Simulation summary

| crystal | symmetry | method | valence band complexity factor N_v*K* from HSE06 | smallest eigenvalue of the HSE06 hole effective mass tensor [m_e] | HSE06 hole effective mass along the heaviest direction [m_e] | minimum vertical separation between the two highest valence bands near the VBM (HSE06) [eV] | assured N_v*K* for holes (HSE06) | assured DOS mass m_d* for holes from HSE06 [m_e] |
|---|---|---|---|---|---|---|---|---|
| chalcopyrite magnesium silicon arsenide | No. 122 | HSE | 0.9 | 0.25 | 0.53 | 0.20 | 0.9 | 0.36 |
| orthorhombic ordered Ga0.2Al0.8Sb | No. 44 | HSE | 1.7 | 0.35 | 0.38 | 0.01 | 1.7 | 0.51 |
| AgZnInTe3 | Cm | HSE | 1.3 | 0.15 | 1.77 | 0.17 | 1.3 | 0.40 |
| rhombohedral Th3AsN3 | No. 160 | HSE | 1.2 | 0.46 | 2.56 | 0.22 | 1.2 | 0.72 |